According to HSE06 on r2SCAN geometries, a Ga atom (neighbours O at 1.88, 1.92, 1.98, 2.03 and 2.04 Å; nearest metal Zn at 3.06 Å; 5.62 Å from the defect) at an O vacancy with one H 2.5 Å away (charge 0; as H on metal; the missing O was bonded to 2 In and 2 Zn; the metals nearest to the vacant site are In at 2.3 Å, Zn at 2.4 Å, Zn at 2.4 Å, In at 2.8 Å and Zn at 2.9 Å) in InGaZnO4 with an amorphous structure (remark: a learned potential made the glass; it may ionize in a larger cell; this form is never the stable one in HSE06) has a N_s↑ − N_s↓ in the atom's PAW sphere of 0.008 electrons, a p-orbital spin population in the atom's PAW sphere of 0.004 electrons and a d component of the site-projected spin magnetisation (PAW sphere) of 0.001 electrons.